Computed values

With PBE+U, we obtain for RbMnNiF<sub>6</sub> (space group Imma) an E<sub>form</sub> of -2.7 eV/atom.

Calculations on Mo<sub>4</sub>RuCo (space group R-3m) with DFT-LDA yield an E<sub>form</sub> of 0.7 eV/atom.